Calculated properties

HfZnAl (Imma) by DFT (r2SCAN) (remark: the magnetic order is undecided) → largest atomic moment 0.21 μB, magnetisation 0.00 T, size of the spin polarisation at Fermi level 0.00 %, lead of parallel spins over the best other order -3 meV per magnetic atom
Ga₇Ru(BF₄)₈ (#1) by DFT (r2SCAN) (remark: the magnetic order is undecided) → largest atomic moment 2.47 μB, magnetisation 0.05 T, lead of parallel spins over the best other order 0.0 meV per magnetic atom